Calculated properties

[r2SCAN] La6Mg5Sn (Cmmm): G = 20.9 GPa, E = 52.8 GPa, transverse contraction ratio = 0.26, density = 4.74 g cm⁻³, bulk modulus = 37.2 GPa, universal elastic anisotropy (AU) = 2.8
[r²SCAN+rVV10] Y4CuTeSe2 (P2/m): mean Bader charge on yttrium atoms = 1.67 e, mean Bader charge on copper atoms = -1.98 e, mean Bader charge on tellurium atoms = -1.55 e, mean Bader charge on selenium atoms = -1.57 e
[r2SCAN] MgPt4Ge2 (P42/mnm): mean Bader charge on magnesium atoms = 1.68 e, mean Bader charge on platinum atoms = -0.71 e, mean Bader charge on germanium atoms = 0.58 e
[r2SCAN] TiCu2Zn (Fm-3m): ωp = 4.30 eV, vF,rms = 4.89 ×10⁵ m/s, resistivity–mean free path product (ρλ) = 13.4 ×10⁻¹⁶ Ω m²